Simulation summary

## TaNb3Ru4, (010)-cut slab, roughly 12 angstroms thick, using the ordered phase's crystallographic axes, outermost niobium atoms replaced by titanium
PBEsol results
vacuum work function: 3.73 eV